Calculated properties

compound, space group, functional, remark, energy of mixing from PbCd3Se2Te2 and PbCd3Se2S2 in the Pmm2 structure [meV/atom]
Pb2Cd6Se4TeS3, Fmm2, WC, doubtful: it includes the strain energy of another functional's geometry, 1.736